Simulation summary

* aqueous [Ce(NO<sub>3</sub>)(H<sub>2</sub>O)<sub>7</sub>]²⁺ ion, square antiprismatic, doublet, ligand bound by 1 O; ligand, in any protonation state: nitrate: B3LYP-D4/C-PCM with 12 explicit outer waters d<sub>av</sub>(Ce–O_ligand) 2.614 Å, average cerium–water bond length 2.569 Å, n<sub>HB</sub> donated to outer-shell waters 10, no. of H-bonds accepted from outer H₂O 4